formula; symmetry; theory; result; experiment
In4AlNP4; R3m; r²SCAN; "mass density 4.592 g/cc; avg. NN distance rNN 2.402 Å; length of lattice vector a 3.983 Å; c-axis lattice parameter 49.29 Å; mean first-shell distance ⟨R⟩ for the In site 2.479 Å"; -
L12 PtNi3; -; GGA-PBEsol; "mass density 13.21 g/cc; avg. NN distance rNN 2.545 Å; length of lattice vector a 3.600 Å; average Ni-site bond length (12 nearest neighbors) 2.545 Å"; a = 3.65 Å (L1_2)
MgZr2O5; Cmcm; GGA-PBE; "mass density 4.331 g/cc; avg. NN distance rNN 2.037 Å; length of lattice vector a 3.998 Å; b 10.44 Å; c-axis lattice parameter 10.54 Å; average Zr-site bond length (6 nearest neighbors) 2.120 Å"; -
Na2OsSe4; P-62m, No. 189; GGA-PBE; "mass density 5.815 g/cc; avg. NN distance rNN 2.647 Å; length of lattice vector a 13.15 Å; c-axis lattice parameter 3.158 Å; mean first-shell distance ⟨R⟩ for the Se site 2.517 Å"; -